Task: estimate the PBEsol result for tetragonal MoSi₂C₃ (space group I4̄m2).
Answer: mass density 4.657 g/cc, mean nearest-neighbour distance 1.915 angstrom, a-axis lattice constant 3.098 angstrom, cell length c 13.98 angstrom and mean bond length between the Mo site and its 4 nearest neighbours 2.034 angstrom

Q: What does vdW-DF3-opt1 give for rhombohedral IrLaH₆ (space group R3̄m)?
A: The theoretical band gap is 2.43 eV.

Task: estimate the r2SCAN result for orthorhombic HgPd₃O₆ (space group Cmmm) (remark: doubtful: the gap is so narrow that the bands may be crossed or inverted).
Answer: theoretical band gap 0.12 eV

Q: What does r2SCAN give for tetragonal AgTi₂ZrN (space group P4/mmm) ([110] axis strained uniaxially by +2%) (remark: without LO-TO splitting)?
A: The highest-frequency Γ mode without LO–TO splitting is 594 cm^-1.

Q: What does revTPSS give for trigonal ordered In₀.₅Al₁.₅NAs (space group P3m1) (strained +1.2% in shear between [11̄00] and [112̄0])?
A: The D(E) averaged from about 0.2 eV below to about 0.2 eV above E_F is 0.070 states/eV per atom.

Task: estimate the r2SCAN result for cubic BiIrZr (space group F4̄3m).
Answer: theoretical band gap 0.55 eV

Task: estimate the r²SCAN+SOC result for orthorhombic AuZr₂B₂ (space group Cmmm).
Answer: ΔE_f -0.83 eV/atom

Q: What does HSE06 give for In3AlAs2Sb2 (space group P3m1) (+2% uniaxial strain along [0001], other dimensions held)?
A: The theoretical band gap is 0.00 eV.